According to PBEsol ΔSCF on r2SCAN+rVV10 geometries, a surface Hf atom (bonded to 3 O and 4 F, and to O of the adsorbate; 2.7 Å below the adsorbate-free surface's top heavy atom) beside intact adsorbed N2O on amorphous HfO<sub>2</sub> with 6.7 F atoms/nm² (coverage 0.84 per nm²) (remark: its lab check passed, but had no case like this; one small patch, and a learned potential made the glass; the surface is metastable, as it has a lower form; less sure for a transition metal in a compound) has a ΔBE(Hf 4f7/2) vs. the substrate peak of 0.88 eV.